{"compound": "Pd₂Au₂Cu(110) surface", "space_group": "#12", "system": "10.6 Å slab", "method": "DFT (PBEsol)", "surface energy [J/m2]": 1.71}
{"compound": "Zr₂In(100) surface", "space_group": "#12", "system": "11.5 Å slab", "method": "HSE06 hybrid DFT", "remark": "doubtful: it includes the strain energy of another functional's geometry", "surface energy [J/m2]": 1.44}
{"compound": "Ir₄Rh(110) surface", "space_group": "#87", "system": "8.5 Å slab", "method": "DFT (PBEsol)", "surface energy [J/m2]": 3.60}
{"compound": "V5Au", "space_group": "Cmmm", "system": "(100) surface, 8.7 Å film", "method": "WC", "remark": "doubtful: it includes the strain energy of another functional's geometry", "surface energy [J/m2]": 2.70}
{"compound": "Si₂C(110) surface", "space_group": "#141", "system": "4.6 Å slab", "method": "BLYP", "remark": "doubtful: it includes the strain energy of another functional's geometry", "surface energy [J/m2]": 1.69}
{"compound": "RhPd₂In₆(11-20) surface", "space_group": "#164", "system": "4.5 Å slab", "method": "HSE06 hybrid DFT", "remark": "doubtful: it includes the strain energy of another functional's geometry", "surface energy [J/m2]": 0.90}
{"compound": "PdCu₂(001) surface", "space_group": "#139", "system": "4.5 Å slab", "method": "DFT-LDA", "remark": "doubtful: it includes the strain energy of another functional's geometry", "surface energy [J/m2]": 2.07}
{"compound": "CeRu₂P₂(100) surface", "space_group": "#139", "system": "4.0 Å slab", "method": "DFT (PBEsol)", "surface energy [J/m2]": 1.73}
{"compound": "Sc₂PdZn₆(110) surface", "space_group": "#12", "system": "9.5 Å slab", "method": "DFT (PBEsol)", "surface energy [J/m2]": 1.27}
{"compound": "YC(010) surface", "space_group": "#12", "system": "5.2 Å slab", "method": "DFT (PBEsol)", "surface energy [J/m2]": 1.50}
{"compound": "Tl₄InBr₅(110) surface", "space_group": "#87", "system": "22.0 Å slab", "method": "DFT (PBEsol)", "surface energy [J/m2]": 0.10}
{"compound": "Sc₂Ni₂Zn(010) surface", "space_group": "#71", "system": "5.1 Å slab", "method": "DFT (PBEsol)", "surface energy [J/m2]": 1.93}